First-principles data

## GeSiN2O (#9)
PET-OMAD-S (machine-learned potential) results
B0: 122 GPa